Simulation summary

[GGA-PBEsol] α-cristobalite SiO2(101) surface with 4.9 single silanol groups per nm², band of the bend of OH bonded to Si (the highest in wavenumber of 3 such; one mode per cell) at the reacting site after the step Hf-O-H* + ZnEt2 → Hf-O-ZnEt* + C2H6 (earlier: HfCl4 binds at O-H and loses Cl as HCl, then H2O replaces the grafted group's Cl with OH, releasing HCl (three times)), 1.6 nm² cell (remark: not checked against measurements; another conformer than in r2SCAN+rVV10; the product may have lower forms): infrared intensity I_⊥ (per cell, field perpendicular to the surface plane) = 73 km/mol
[GGA-PBEsol] H/Si(110) (H-capped everywhere but the reacting site), band of the bend of SiH bonded to Ge and two Si (2 modes per cell) at the reacting site after the step SiH2Cl* → SiH* + HCl(g) (at two bonded surface atoms (Ge-SiH2Cl and Ge-H)), 1.3 nm² cell (remark: not checked against measurements; the product may have lower forms): infrared intensity I_⊥ (per cell, field perpendicular to the surface plane) = 0.6 km/mol